Computed values

According to r2SCAN + Landauer transport, interstitial O at the Σ3 (112)[1-10] symmetric tilt grain boundary in L12 Al3Sc (0.61 solute atoms per nm²) (remark: this method missed its lab check on pure metals' clean boundaries; may not be converged) has an excess specific resistance relative to the clean boundary of -0.010 fΩ m², a RA of 1.77 fΩ m², a R̄ of 49.8 % and a G/A (Landauer) of 0.2817 ×10¹⁵ S/m².

At the PBEsol + Landauer transport level, Cl at the Σ17 (530)[001] symmetric tilt grain boundary in bcc W (substituting for W, 3.42 solute atoms per nm²) (remark: the same calculation in r2SCAN missed its lab check on pure metals' clean boundaries; the solute changed the boundary's structure; may not be converged) shows an excess specific resistance relative to the clean boundary of 0.29 fΩ m², a RA of 1.68 fΩ m², a R̄ of 60.8 % and a G/A (Landauer) of 0.3611 ×10¹⁵ S/m².

At the PBEsol + Landauer transport level, Co at the Σ3 (112)[1-10] symmetric tilt grain boundary in fcc Rh (substituting for Rh, 2.83 solute atoms per nm²) (remark: the same calculation in r2SCAN missed its lab check on pure metals' clean boundaries; the functionals differ widely on the added resistance; what a magnetic solute adds depends strongly on the functional; may not be converged) shows an excess specific resistance relative to the clean boundary of 0.040 fΩ m², a RA of 0.425 fΩ m², a R̄ of 49.5 % and a G/A (Landauer) of 1.163 ×10¹⁵ S/m².

At the r2SCAN + Landauer transport level, Co at the Σ9 (221)[11̄0] symmetric tilt grain boundary in fcc Ir (occupying Ir lattice sites, 1.13 solutes per nm²) (remark: this method missed its lab check on pure metals' clean boundaries; what a magnetic solute adds depends strongly on the functional; may not be converged) shows an excess specific resistance relative to the clean boundary of 0.058 fΩ m², a RA of 0.692 fΩ m², a R̄ of 57.5 % and a G/A (Landauer) of 0.8309 ×10¹⁵ S/m².

At the r2SCAN + Landauer transport level, the fcc Cu Σ3(111)[11̄0] symmetric tilt GB (coherent twin) with Ni solute (occupying Cu lattice sites, 6.02 solutes per nm²) (remark: this method missed its lab check on pure metals' clean boundaries; the solute hardly binds there; the solute's site lies off the boundary plane; may not be converged) shows an excess specific resistance relative to the clean boundary of 0.139 fΩ m², a RA of 0.164 fΩ m², a R̄ of 15.5 % and a G/A (Landauer) of 0.9429 ×10¹⁵ S/m².

According to LAK + Landauer transport, the Sn-decorated Σ9 (221)[11̄0] symmetric tilt grain boundary in bcc Mo (occupying Mo lattice sites, 1.12 solutes per nm²) (remark: the same calculation in r2SCAN missed its lab check on pure metals' clean boundaries; may not be converged) has an excess specific resistance relative to the clean boundary of -0.024 fΩ m², a RA of 0.921 fΩ m², a R̄ of 51.5 % and a G/A (Landauer) of 0.5589 ×10¹⁵ S/m².

According to PBEsol + Landauer transport, Sn on the Al site at the (112)[11̄0] symmetric tilt grain boundary of θ-CuAl₂ (solute concentration per unit boundary area: 1.21 nm⁻²) (remark: the same calculation in r2SCAN missed its lab check on pure metals' clean boundaries; may include another fault beside the boundary; a lower structure may exist; may not be converged) has an excess specific resistance relative to the clean boundary of 0.014 fΩ m², a RA of 0.530 fΩ m², a R̄ of 35.3 % and a G/A (Landauer) of 0.6656 ×10¹⁵ S/m².

At the LAK + Landauer transport level, substitutional Ru (Ni site) at the (011) twin boundary of NiSi in the MnP structure (solute concentration per unit boundary area: 1.51 nm⁻²) (remark: the same calculation in r2SCAN missed its lab check on pure metals' clean boundaries; may not be converged) shows an excess specific resistance relative to the clean boundary of 0.2 fΩ m², a RA of 2.08 fΩ m², a R̄ of 53.8 % and a G/A (Landauer) of 0.2582 ×10¹⁵ S/m².

According to PBEsol + Landauer transport, fcc Al Σ5 (210)[001] symmetric tilt grain boundary with H segregant (interstitial solute, 1.12×10¹⁴ atoms/cm²) (remark: the same calculation in r2SCAN missed its lab check on pure metals' clean boundaries; may not be converged) has an excess specific resistance relative to the clean boundary of 0.012 fΩ m², a RA of 0.398 fΩ m², a R̄ of 37.3 % and a G/A (Landauer) of 0.9369 ×10¹⁵ S/m².